{"formula": "HfTiMoPd", "sg": "P4mm", "case": "+2.4% biaxial strain parallel to (001)", "xc": "PBEsol+DMFT", "largest lasting moment of a d shell in the paramagnet [μB]": 0.121, "largest instantaneous moment of a d shell [μB]": 1.739, "mass enhancement of the quasiparticles": 1.112}
{"formula": "Cd5HgS3Se3", "sg": "P3m1", "xc": "r2SCAN", "volume [Å³ per atom]": 27.3}
{"formula": "Co6PtGe4", "sg": "P3m1", "xc": "vdW-DF2", "magnetic moment [μB per atom]": 0.33}
{"formula": "Cr2TaNbC4", "sg": "Imma", "case": "Imma configuration, 46% heteroatomic pairs", "xc": "HISS", "calculated band gap [eV]": 0.00}
{"formula": "C2H10BN", "sg": "P21/c", "xc": "B1WC", "calculated smallest direct gap [eV]": 7.728}
{"formula": "V2Mn", "sg": "P-3m1", "xc": "PBEsol", "formation energy [eV per atom]": -0.24}
{"formula": "Ag2Ga2Se3S", "sg": "Fmm2", "xc": "PBEsol", "calculated band gap [eV]": 0.00}
{"formula": "Ga3AlPSb3", "sg": "R3m", "case": "+1% biaxial strain parallel to (0001)", "xc": "MS-B86bl", "density of states within about 0.2 eV of the Fermi level [states/eV per atom]": 0.037}